First-principles data

formula, space group, functional, remark, net spin moment [μ_B/atom]
Au2CSe, P1, r2SCAN+rVV10, -, 0.00
CoMn3Sb5, C2/m, r2SCAN+rVV10, the magnetic order is undecided, 1.18